Compound	Symmetry	System	Theory	Remark	Computed energy gap [eV]	lab value
Cd₂ZnTe₃(100) surface	C2, No. 5	thickness t = 20.2 Å	DFT-HSE06	-	1.96	-
AgBi₂F₈	C2/m, No. 12	-	DFT-HSE06	-	0.00	-
RbSb₂	C2/m, No. 12	-	HISS	-	1.06	-
NaHgPS4	I-4	(100) surface, 15.9 Å film	HISS	doubtful: the cells may differ in a second way, such as a distortion that only some of them made, so their differences needn't come from the stated change	3.79	-
Y₂PdGe(001) surface	P2₁/m, No. 11	thickness t = 14.5 Å	DFT-HSE06	-	0.00	-
Rb₂WF₄Cl₂(010) surface	C2/m, No. 12	thickness t = 9.2 Å	DFT-r2SCAN	doubtful: the gap is so narrow that the bands may be crossed or inverted	0.02	-
CaY2Te3	P-3m1	(11-20) surface, 10.9 Å film	DFT-r2SCAN	-	0.00	-
NiAgCu₅(100) surface	I4mm, No. 107	thickness t = 5.3 Å	DFT-HSE06	-	0.00	-
Sn4SeS3Te4	Cm	-	vdW-DF3-opt2	-	0.00	-
PuOsB4	Cmmm	(010) surface, 14.1 Å film	DFT-HSE06	not the ground state	0.00	-
InGa₂As₂Sb(100) surface	I-4m2, No. 119	thickness t = 10.5 Å	HSE12	-	1.28	-
Fe₂Co₃Ga	C2/m, No. 12	-	PBEsol+DMFT	-	0.00	-
Ti₅Mn₄Co	P4/mmm, No. 123	-	DFT-PBEsol	-	0.00	-
TaSnSe₂	P-6m2, No. 187	-	DFT-HSE06	-	0.00	-
Sr₂ZnO₃	C2/c, No. 15	-	HSE12s	-	4.49	-
SrSbS₂I(110) surface	P2₁/m, No. 11	thickness t = 16.8 Å	HISS	doubtful: the cells may differ in a second way, such as a distortion that only some of them made, so their differences needn't come from the stated change	2.93	-
Bi₄Se₃SCl₄	Pm, No. 6	-	HSE06@PBE	-	2.41	-
Ru3Ga2Al	Cmmm	(010) surface, 12.7 Å film	DFT-HSE06	-	0.00	-
Hf3ZrTiSe10	Cm	-	HSE06+D3	-	0.80	-
Fe6Co5Ni	-	(10-10) film, about 10 Å thick ({211} on the underlying cubic axes)	DFT-HSE06	-	0.00	-
Pb₂CdSeTe₂(010) surface	Imm2, No. 44	thickness t = 12.4 Å	DFT-HSE06	-	0.70	-
NbMo₅(010) surface	C2/m, No. 12	thickness t = 6.7 Å	HSE03	-	0.00	-
V₃AsN(110) surface	Cmcm, No. 63	thickness t = 11.7 Å	vdW-DF3-opt1	-	0.00	bulk V3AsN (filled Re3B type, Cmcm): band gap 0 eV (a metal, no gap)
In3Sn	Pm-3m	(111) surface, 10.8 Å film	DFT-HSE06	-	0.00	bulk In3Sn (I4/mmm): band gap 0 eV (a metal, no gap)